Simulation summary

crystal, symmetry, case, functional, remark, result
Hf2NbTe6, "P-31m, No. 162", -, SCAN, doubtful: it includes the strain energy of another functional's geometry, formation energy -0.69 eV per atom
LiAlSnS4, "I-4, No. 82", -, SevenNet-l3i5 (machine-learned potential), -, formation energy -0.88 eV per atom
Ba2TiMn3As4O2, "Fmmm, No. 69", -, GGA-PBEsol, not the ground state, formation energy -1.12 eV per atom
KRhF6, R-3, at 15 GPa, GGA-PBEsol, -, lowest optical phonon at the zone centre (negative if imaginary) 181.4 cm⁻¹